Task: estimate the HSE06 result for a complex of oxygen at an interstitial site and antisite silicon on the nitrogen sublattice in β-trisilicon tetranitride (charge 0, spin 1/2, on the N site with 3 Si at a mean 1.74 Å, about C1 symmetry, nucleus: O with 2 Si at 1.63 to 1.65 Å, part of the defect, 2.8 Å from the atom with the most spin) (remark: this charge is never the stable one).
Answer: smallest-magnitude principal value of the ¹⁷O hyperfine tensor -11.8 MHz, ¹⁷O HFC principal value A<sub>ii</sub> (second largest in magnitude) -12.6 MHz, largest-magnitude principal value of the ¹⁷O hyperfine tensor -31.8 MHz and A<sub>iso</sub>^core(¹⁷O) 4.67 MHz

Q: What does HSE06 give for a complex of a vacant oxygen site and an aluminum atom occupying a hafnium lattice site in monoclinic hafnium(IV) oxide (charge +2, spin 1/2, on the O site with 3 Hf at a mean 2.08 Å, about C1 symmetry, nucleus: O with 1 Al at 1.85 Å and 2 Hf at 2.08 to 2.18 Å, 2.39 Å from the atom with the most spin)?
A: The smallest-magnitude principal value of the ¹⁷O hyperfine tensor is -12.9 MHz, the ¹⁷O HFC principal value A<sub>ii</sub> (second largest in magnitude) is -13.3 MHz, the largest-magnitude principal value of the ¹⁷O hyperfine tensor is -71.2 MHz and the A<sub>iso</sub>^core(¹⁷O) is 16.0 MHz.

Q: What does HSE06 give for interstitial O next to interstitial O in HfZrO4 (Pc) (polar orthorhombic phase, Hf and Zr in alternate (001) planes, charge -1, spin 1/2, about C1 symmetry, nucleus: O with 1 Zr at 2.06 Å and 2 Hf at 2.07 to 2.18 Å, 2.55 Å from the atom with the most spin) (remark: this charge is never the stable one)?
A: The smallest-magnitude principal value of the ¹⁷O hyperfine tensor is -0.57 MHz, the ¹⁷O HFC principal value A<sub>ii</sub> (second largest in magnitude) is -0.65 MHz, the largest-magnitude principal value of the ¹⁷O hyperfine tensor is -14.3 MHz and the A<sub>iso</sub>^core(¹⁷O) is 3.64 MHz.

Task: estimate the HSE06 result for a copper atom occupying a zirconium lattice site in monoclinic zirconium(IV) oxide (charge +2, spin 3/2, about C1 symmetry, nucleus: O with 3 Zr at 2.09 to 2.16 Å, 3.93 Å from the atom with the most spin) (remark: a lower, rearranged state exists; the ground state is unsure).
Answer: smallest-magnitude principal value of the ¹⁷O hyperfine tensor 0.45 MHz, ¹⁷O HFC principal value A<sub>ii</sub> (second largest in magnitude) 1.00 MHz, largest-magnitude principal value of the ¹⁷O hyperfine tensor -9.57 MHz and A<sub>iso</sub>^core(¹⁷O) 3.00 MHz

Q: What does HSE06 give for an oxygen divacancy in cubic yttrium sesquioxide (Ia-3) (charge -1, spin 1/2, about C2 symmetry, nucleus: O with 4 Y at 2.24 to 2.29 Å, 4.29 Å from the atom with the most spin, mean of 2 alike)?
A: The smallest-magnitude principal value of the ¹⁷O hyperfine tensor is -7.07 MHz, the ¹⁷O HFC principal value A<sub>ii</sub> (second largest in magnitude) is -7.21 MHz, the largest-magnitude principal value of the ¹⁷O hyperfine tensor is -11.9 MHz and the A<sub>iso</sub>^core(¹⁷O) is 0.99 MHz.

Task: estimate the HSE06 result for a complex of hydrogen at an interstitial site and a vacant aluminum site in alpha-aluminum(III) oxide (charge 0, spin 1, about C1 symmetry, nucleus: O with 3 Al at 1.87 to 1.96 Å, 2.98 Å from the atom with the most spin) (remark: the ground state is unsure).
Answer: smallest-magnitude principal value of the ¹⁷O hyperfine tensor 35.1 MHz, ¹⁷O HFC principal value A<sub>ii</sub> (second largest in magnitude) 36.7 MHz, largest-magnitude principal value of the ¹⁷O hyperfine tensor -143 MHz and A<sub>iso</sub>^core(¹⁷O) 50.6 MHz

Q: What does HSE06 give for Si on Ga's site next to Zn on Ga's site in InGaZnO4 (P2/m) (Ga and Zn ordered in rows, charge +1, spin 1/2, about C1 symmetry, nucleus: O with 1 Ga at 1.94 Å and 2 Zn at 2.06 to 2.15 Å, with the most spin)?
A: The smallest-magnitude principal value of the ¹⁷O hyperfine tensor is 67.3 MHz, the ¹⁷O HFC principal value A<sub>ii</sub> (second largest in magnitude) is 67.9 MHz, the largest-magnitude principal value of the ¹⁷O hyperfine tensor is -293 MHz and the A<sub>iso</sub>^core(¹⁷O) is 104 MHz.

Task: estimate the HSE06 result for a complex of a fluorine atom occupying an oxygen lattice site and an arsenic atom occupying a silicon lattice site in alpha-quartz silicon(IV) oxide (P3<sub>2</sub>21) (charge -1, spin 1/2, about C1 symmetry, nucleus: O with 1 Si at 1.60 Å and 1 As at 1.83 Å, 1.83 Å from the atom with the most spin) (remark: this charge is never the stable one).
Answer: smallest-magnitude principal value of the ¹⁷O hyperfine tensor 3.30 MHz, ¹⁷O HFC principal value A<sub>ii</sub> (second largest in magnitude) 4.15 MHz, largest-magnitude principal value of the ¹⁷O hyperfine tensor -17.5 MHz and A<sub>iso</sub>^core(¹⁷O) 4.86 MHz

Q: What does HSE06 give for a complex of a nitrogen atom occupying an oxygen lattice site and a nitrogen atom occupying an oxygen lattice site in monoclinic gallium sesquioxide (charge +1, spin 1/2, on the O site with 3 Ga at a mean 1.87 Å and the O site with 3 Ga at a mean 1.87 Å, about C2h symmetry, nucleus: O with 4 Ga at 1.87 to 2.08 Å, 2.7 Å from the atom with the most spin, mean of 4 alike) (remark: this charge is never the stable one)?
A: The smallest-magnitude principal value of the ¹⁷O hyperfine tensor is 5.48 MHz, the ¹⁷O HFC principal value A<sub>ii</sub> (second largest in magnitude) is -5.55 MHz, the largest-magnitude principal value of the ¹⁷O hyperfine tensor is 6.16 MHz and the A<sub>iso</sub>^core(¹⁷O) is 2.74 MHz.

Q: What does HSE06 give for a complex of hydrogen at an interstitial site and a vacant germanium site in rutile germanium(IV) oxide (charge -2, spin 1/2, about Cs symmetry, nucleus: O with 2 Ge at 1.91 to 1.92 Å, with the most spin)?
A: The smallest-magnitude principal value of the ¹⁷O hyperfine tensor is 79.9 MHz, the ¹⁷O HFC principal value A<sub>ii</sub> (second largest in magnitude) is 82.8 MHz, the largest-magnitude principal value of the ¹⁷O hyperfine tensor is -317 MHz and the A<sub>iso</sub>^core(¹⁷O) is 114 MHz.

Task: estimate the HSE06 result for a silver atom occupying a zinc lattice site in ZnO (zinc monoxide) (charge 0, spin 1/2, about C3v symmetry, nucleus: O with 3 Zn at 1.93 to 1.95 Å and 1 Ag at 2.21 Å, 2.21 Å from the atom with the most spin, mean of 3 alike).
Answer: smallest-magnitude principal value of the ¹⁷O hyperfine tensor 1.49 MHz, ¹⁷O HFC principal value A<sub>ii</sub> (second largest in magnitude) 1.69 MHz, largest-magnitude principal value of the ¹⁷O hyperfine tensor -29.5 MHz and A<sub>iso</sub>^core(¹⁷O) 8.68 MHz

Q: What does HSE06 give for a vacant silicon site in HfSiO<sub>4</sub> (hafnium(IV) silicate) (I4<sub>1</sub>/amd) (charge -3, spin 1/2, about Cs symmetry, nucleus: O with 1 Si at 1.62 Å and 2 Hf at 2.26 Å, 2.22 Å from the atom with the most spin) (remark: this charge is never the stable one)?
A: The smallest-magnitude principal value of the ¹⁷O hyperfine tensor is -66.9 MHz, the ¹⁷O HFC principal value A<sub>ii</sub> (second largest in magnitude) is -67.2 MHz, the largest-magnitude principal value of the ¹⁷O hyperfine tensor is -107 MHz and the A<sub>iso</sub>^core(¹⁷O) is 9.67 MHz.

Q: What does HSE06 give for an iron atom occupying a silicon lattice site in sinoite (disilicon dinitride oxide) (charge +1, spin 3/2, about C1 symmetry, nucleus: O with 1 Si at 1.64 Å and 1 Fe at 1.74 Å, 1.74 Å from the atom with the most spin) (remark: the ground state is unsure)?
A: The smallest-magnitude principal value of the ¹⁷O hyperfine tensor is -9.68 MHz, the ¹⁷O HFC principal value A<sub>ii</sub> (second largest in magnitude) is -16.5 MHz, the largest-magnitude principal value of the ¹⁷O hyperfine tensor is -29.7 MHz and the A<sub>iso</sub>^core(¹⁷O) is 8.07 MHz.

Task: estimate the HSE06 result for nitrogen at an interstitial site in c-diindium trioxide (charge 0, spin 1/2, about C1 symmetry, nucleus: O with 4 In at 2.14 to 2.25 Å, 2.78 Å from the atom with the most spin).
Answer: smallest-magnitude principal value of the ¹⁷O hyperfine tensor -3.14 MHz, ¹⁷O HFC principal value A<sub>ii</sub> (second largest in magnitude) -3.44 MHz, largest-magnitude principal value of the ¹⁷O hyperfine tensor -13.6 MHz and A<sub>iso</sub>^core(¹⁷O) 2.48 MHz

Task: estimate the HSE06 result for a vacancy of Zr in ZrSiO4 (I41/amd) (charge -3, spin 1/2, about Cs symmetry, nucleus: O with 1 Si at 1.63 Å and 2 Zr at 2.13 to 2.32 Å, 2.86 Å from the atom with the most spin, mean of 2 alike) (remark: this charge is never the stable one; the state is in doubt).
Answer: smallest-magnitude principal value of the ¹⁷O hyperfine tensor -0.21 MHz, ¹⁷O HFC principal value A<sub>ii</sub> (second largest in magnitude) -0.33 MHz, largest-magnitude principal value of the ¹⁷O hyperfine tensor -11.0 MHz and A<sub>iso</sub>^core(¹⁷O) 2.70 MHz